DFT results

DFT-r2SCAN predicts that SrRuO4 (I41/a) has a formation energy of -1.82 eV/atom. vdW-DF3-opt2 predicts that BaSrO2 (R-3m) has a formation energy of -2.85 eV/atom. DFT-HSE06 predicts that Ag2ZnGeS4 (Pc) has a formation energy of -0.50 eV/atom. Experimentally, Ag2ZnGeS4 (phase not stated) has a formation enthalpy of -448.9 kJ/mol (298.15 K, from equilibrium with GeS, Ge and ZnS, extrapolated from about 500 K, EMF of galvanic cells). r²SCAN+rVV10 gives In2Ge3Bi2 (Pnnm) a formation energy of 0.22 eV/atom. DFT-r2SCAN gives Tl2GeS3 (P-1) a formation energy of -0.51 eV/atom. DFT-r2SCAN predicts that MgHfN2 (Pnma) has a formation energy of -1.43 eV/atom. DFT-r2SCAN predicts that MgGa2SnN4 (Pmn21) has a formation energy of -0.56 eV/atom. r²SCAN+rVV10 gives Rb3ZrS3 (C2/m) a formation energy of -1.52 eV/atom.